Simulation summary

MACE-MPA-0+D3(BJ) (machine-learned potential) run on Zn3Cd2HgS6 (Pm) finished: E_form = -0.68 eV atom⁻¹
WC run on B3PAsSb (P3m1), (11-20) surface, 5.1 Å film finished: work function = 5.33 eV
HSE06@PBE run on monoclinic GeSiO₄ (Pc), neutral oxygen vacancy (site 4 of 4), 24-atom supercell finished: computed largest gap near EF = 6.139 eV, computed HOMO-LUMO gap = 6.139 eV
PBE run on monoclinic Hf₂TiS₆ (C2/m) finished: harmonic average of the effective mass of holes over crystal directions = 0.688 m_0
LDA run on PtPdSe2S2 (Pc), sheet, 1 layer finished: harmonic average of the effective mass of holes over crystal directions = 0.893 m_0
WC run on trigonal SbTe₂ (P3̄m1) finished: electronic density of states near the Fermi level (within about 0.4 eV) = 0.542 states/eV per atom
PBE+D3(BJ) run on monoclinic Li₄Ga₂AlInO₈ (C2) (remark: doubtful: it includes the strain energy of another functional's geometry) finished: E_form = -2.14 eV atom⁻¹
SevenNet-0 (machine-learned potential) run on cubic NaAg₃Li₄S₄ (P4̄3m) finished: polycrystalline shear modulus in the Voigt-Reuss-Hill approximation = 13.23 GPa, isotropic Young's modulus in the Voigt–Reuss–Hill (VRH) scheme = 36.16 GPa, highest zone-center phonon frequency of the computed cell = 282.7 1/cm, ΔH_mix relative to NaLiS (F4̄3m) and AgLiS (F4̄3m) = -8.424 meV atom⁻¹, νH = 0.367, aggregate compressional wave velocity VP = 4.123 km s⁻¹
LDA run on trigonal MgZn₂O₃(112̄0) slab (P3m1), film thickness 6.4 Å finished: E_vac − E_VBM = 5.96 eV
PBE+D3(BJ) run on rhombohedral Zn₂NCl (R3m), free-standing 2D crystal, 2 monolayers finished: cleavage energy Ecl = 0.38 J/m^2
PBEsol run on rhombohedral InAlO₃ (R3c) finished: lowest optical phonon frequency at Γ (imaginary shown as negative) = 145.8 1/cm, ε∞ (isotropic average) = 4.191, zero-frequency electronic refractive index (directional average) = 2.047, signed birefringence (nε − nω) = -0.064
vdW-DF-cx run on Ti3VO8 (Cmmm), Bi substituting for Ti (site 1 of 2), 1 in 6 (remark: doubtful: it includes the strain energy of another functional's geometry) finished: substitution energy = 7.09 eV
optB88-vdW run on cubic Al₂Ru(110) slab (Fm3̄m), film thickness 6.1 Å finished: work function = 4.71 eV
LDA run on Cs2ClI (R-3m), neutral Cl interstitial, 28-atom cell finished: maximum host-atom displacement = 0.345 Å
HSE06 run on Al2TeSe (R3m), sheet, 4 layers (remark: doubtful) finished: electron affinity (EA) = 4.07 eV
PBE+D3(BJ) run on tetragonal indium(III) antimonide (P4/nmm), free-standing 2D crystal, 1-layer slab finished: mean nearest-neighbor separation = 2.969 Å, thickness between the outermost atoms = 3.763 Å, cell length a = 4.592 Å